Calculated properties

P diffusion along the Σ5 (310)[001] symmetric tilt grain boundary in fcc Cu | DFT-r2SCAN (remark: this method missed its lab check; may depend on the cell's width) | activation energy for diffusion along [1-30] (including any defect formation energy): 1.45 eV | activation energy difference relative to bulk diffusion, along the easiest direction: -0.87 eV | Q_gb,min − Q_bulk + E_seg: -1.64 eV
Cu diffusion along the Σ9 (221)[1-10] symmetric tilt grain boundary in fcc Au | RPBE (remark: the same calculation in r2SCAN missed its lab check) | activation energy for diffusion along [1-10] (including any defect formation energy): 0.64 eV | activation energy for diffusion along [11-4] (including any defect formation energy): 0.88 eV
Co diffusion along the Σ5 (210)[001] symmetric tilt grain boundary in bcc Nb | DFT-r2SCAN (remark: this method missed its lab check; may depend on the cell's width) | activation energy for diffusion along [1-20] (including any defect formation energy): 2.44 eV | activation energy difference relative to bulk diffusion, along the easiest direction: -0.86 eV | Q_gb,min − Q_bulk + E_seg: -1.46 eV
B diffusion along the Σ11 (113)[1-10] symmetric tilt grain boundary in fcc Rh | DFT-r2SCAN (remark: this method missed its lab check) | activation energy for diffusion along [1-10] (including any defect formation energy): 1.92 eV | activation energy for diffusion along [33-2] (including any defect formation energy): 2.26 eV | activation energy difference relative to bulk diffusion, along the easiest direction: -0.24 eV | Q_gb,min − Q_bulk + E_seg: -1.08 eV
F diffusion along the Σ3(112)[1-10] symmetric tilt GB in bcc W | DFT-PBEsol (remark: the same calculation in r2SCAN missed its lab check) | activation energy for diffusion along [1-10] (including any defect formation energy): 1.30 eV | activation energy for diffusion along [11-1] (including any defect formation energy): 1.22 eV | activation energy difference relative to bulk diffusion, along the easiest direction: 0.18 eV | Q_gb,min − Q_bulk + E_seg: -0.84 eV
Al self-diffusion along the Σ3 (111)[1-10] symmetric tilt grain boundary in fcc Al | DFT-PBEsol (remark: the same calculation in r2SCAN missed its lab check) | activation energy for diffusion along [1-10] (including any defect formation energy): 1.29 eV | activation energy for diffusion along [11-2] (including any defect formation energy): 1.29 eV | activation energy difference relative to bulk diffusion, along the easiest direction: -0.10 eV
GB diffusion of N in bcc Mo (along the Σ5(310)[001] STGB) | RPBE (remark: the same calculation in r2SCAN missed its lab check) | activation energy for diffusion along [001] (including any defect formation energy): 1.03 eV | activation energy for diffusion along [1-30] (including any defect formation energy): 1.12 eV | activation energy difference relative to bulk diffusion, along the easiest direction: 0.34 eV | Q_gb,min − Q_bulk + E_seg: -1.35 eV
Cu self-diffusion along the coincidence interface of Cu(111) with N-terminated TiN(111), matched at 4:3 surface cells, rotated by 30°, TiN strained by -2.4% and -2.4% | DFT-r2SCAN (remark: this method missed its lab check; an idealized interface; may depend on the cell's width) | activation energy for diffusion along [-101] (including any defect formation energy): 0.77 eV | activation energy for diffusion along [1-21] (including any defect formation energy): 0.77 eV | activation energy difference relative to bulk diffusion, along the easiest direction: -1.19 eV
Ru self-diffusion along the coincidence interface of Ru(0001) with β-Si3N4(0001), matched at 25:3 surface cells, rotated by 30°, Si3N4 strained by 2.6% and 2.6% | DFT-r2SCAN (remark: this method missed its lab check; an idealized interface) | activation energy for diffusion along [2-1-10] (including any defect formation energy): 2.99 eV | activation energy for diffusion along [01-10] (including any defect formation energy): 2.99 eV | activation energy difference relative to bulk diffusion, along the easiest direction: -2.28 eV
Ta self-diffusion in bulk bcc Ta | DFT-r2SCAN (remark: this method missed its lab check) | activation energy for diffusion (including any defect formation energy): 3.89 eV
H diffusing along the (10-11)[1-210] STGB of hcp Ru | RPBE (remark: the same calculation in r2SCAN missed its lab check) | activation energy for diffusion along [1-210] (including any defect formation energy): 0.35 eV | activation energy for diffusion along [10-1-2] (including any defect formation energy): 0.64 eV | activation energy difference relative to bulk diffusion, along the easiest direction: -0.14 eV | Q_gb,min − Q_bulk + E_seg: -0.20 eV
O diffusion along the coincidence interface of Mo(110) with Ti-terminated TiN(111), matched at 14:13 surface cells, rotated by 0.8°, TiN strained by 0.2% and -2.7% | DFT-r2SCAN (remark: this method missed its lab check; an idealized interface) | activation energy for diffusion along [-111] (including any defect formation energy): 1.74 eV | activation energy for diffusion along [1-12] (including any defect formation energy): 1.74 eV